{"formula": "monoclinic VSiO₃", "sg": "No. 15", "case": "(001) slab, 5.0 Å film", "xc": "HSE03", "remark": "not the ground state", "computed band gap [eV]": 1.6}